Computed values

r2SCAN meta-GGA predicts that BaLiTeF [No. 129] has an orientationally averaged effective hole mass (harmonic average) of 0.716 mₑ. HSE06 hybrid DFT predicts that V2ZrS [No. 63] has a theoretical energy gap of 0.0 eV. DFT (PBEsol) gives MoRu3 [Pmm2] a volume of 14 Å³ per atom. optB86b-vdW gives InSeO3H [P-1] (remark: doubtful: it includes the strain energy of another functional's geometry) an E_f of -0.9 eV atom⁻¹.